{"formula": "Sc3AlN4", "sg": "R-3m", "xc": "DFT (PBE)", "remark": "doubtful: the gap is so narrow that the bands may be inverted", "mean electron mass [electron masses]": 0.28}
{"formula": "PbSnO2", "sg": "Cmc21", "case": "at 1.5 GPa", "xc": "r2SCAN+rVV10", "remark": "doubtful: the k-points may have missed a band edge, or a crossing of bands", "mean electron mass [electron masses]": 0.29}
{"formula": "InAl7P5As3", "sg": "Cm", "xc": "r2SCAN meta-GGA", "mean electron mass [electron masses]": 0.35}
{"formula": "Hf3Si3N8", "sg": "Pm", "xc": "r2SCAN meta-GGA", "remark": "doubtful", "mean electron mass [electron masses]": 0.69}